First-principles data

- Ga6NP2As3 (C2), neutral Ga-on-As antisite (site 1 of 3), 36-atom cell, from the pure elements: MACE-MPA-0 (machine-learned potential) formation energy 1.38 eV
- Ca2Pd9Bi (P4/mmm, tetragonal), neutral Ca vacancy (V(Ca)), 24-atom cell, from the pure elements: PET-OMAD-S (machine-learned potential) formation energy 3.90 eV
- La4IrPdTe2 (P2/m, monoclinic), neutral Te vacancy (V(Te)) (site 1 of 2), 32-atom cell, from the pure elements: r2SCAN+SOC (remark: doubtful: it includes the strain energy of another functional's geometry) formation energy 3.72 eV
- LiSr2CuO4 (P4/mmm, tetragonal), neutral Cu vacancy (V(Cu)), 32-atom cell, from the pure elements: SevenNet-l3i5 (machine-learned potential) formation energy 3.85 eV
- In5Al2N2P5 (Imm2, orthorhombic), neutral antisite In on the Al sublattice (In(Al)) (next to 4 P), 28-atom cell, from the pure elements: r2SCAN meta-GGA formation energy 0.91 eV
- MoPtNi2 (Pnma), neutral Ni vacancy (site 1 of 2), 32-atom cell, from the pure elements: r2SCAN meta-GGA formation energy 1.44 eV
- MgAu8Ga2 (P-1, triclinic), neutral antisite Ga on the Au sublattice (Ga(Au)) (site 4 of 4), 33-atom cell, from the pure elements: DFT (PBEsol) formation energy 0.09 eV
- Ta6Mo5Co (Immm, orthorhombic), neutral C in an interstitial position (C(i)), 24-atom cell, from the pure elements: r2SCAN+rVV10 formation energy -0.01 eV
- Ba3MnNb2O9 (P-3m1, trigonal), neutral O vacancy (V(O)) (next to 1 Mn and 1 Nb), 30-atom cell, from the pure elements: r2SCAN meta-GGA formation energy 6.06 eV
- TiMoPd6 (Pmm2, orthorhombic), neutral Mo vacancy (V(Mo)), 32-atom cell, from the pure elements: DFT (PBEsol) formation energy 1.64 eV
- YPt2Ge2 (P4/nmm, tetragonal), neutral C in an interstitial position (C(i)), 30-atom cell, from the pure elements: HSE06 hybrid DFT (remark: doubtful: it includes the strain energy of another functional's geometry) formation energy 2.75 eV
- Ru2NiCu (P2/m, monoclinic), neutral Cu vacancy (V(Cu)), 32-atom cell, from the pure elements: HSE06 hybrid DFT (remark: doubtful: it includes the strain energy of another functional's geometry) formation energy 1.65 eV